GGA-PBEsol gives Rh2CdSn (1 1 0) [Fm-3m] (6.8 Å film) a work function Φ of 4.68 eV.